crystal; space group; system; method; remark; result; expt.
Al4NAs2Bi; I-4; -; DFT (LDA); -; softest optical mode frequency at q = 0 (negative if unstable) 86.52 cm^-1; -
Mg5Ag3; Cmmm; -; r²SCAN+SOC; doubtful: it includes the strain energy of another functional's geometry; ΔEf -0.16 eV atom⁻¹; -
LiHf2N3; P-3m1; -; DFT-PBEsol; -; atomic volume 11.3 Å3/atom; -
CoPdNi2; R3m; +2.4% equibiaxial strain in (0001); DFT (r2SCAN); -; "cell length a 2.640 Å; lattice constant c 24.27 Å; density 9.616 g/cm3; avg. NN distance rNN 2.480 Å; min. Co–1NN distance 2.427 Å; longest Co–neighbour distance in the first coordination sphere 2.640 Å"; -
Ta2V; P4/nmm; on the lattice of Ta2Mo; hybrid DFT (HSE06); -; calculated bandgap energy 0.00 eV; -
Ba2MgCd3Ge4; C222; +1% biaxial strain in (001), no Poisson relaxation; DFT-PBEsol; -; calculated bandgap energy 0.00 eV; -
ScZnAsO; P4/nmm; -; DFT-PBEsol; without LO-TO splitting; ω_max(Γ) 517 cm^-1; -
aluminum nitride (AlN); Fm-3m; -; HISS; -; calculated bandgap energy 6.96 eV; AlN (2H, P63mc): band gap 6.2 eV (300 K)
Mg2SiTe3Se; Cm; -; DFT (r2SCAN); -; calculated bandgap energy 2.09 eV; -
wurtzite-stannite Cu2CdSiSe4; -; -1% strain applied along the [100] axis; DFT-PBEsol; -; atomic volume 21.8 Å3/atom; -
Sr2TiRuO6; I4/m; under 10 GPa pressure; hybrid DFT (HSE06); -; magnetic moment per atom 0.20 μB/atom; -
Sc2InS; R3m; -; DFT (LDA); -; atomic volume 19.7 Å3/atom; -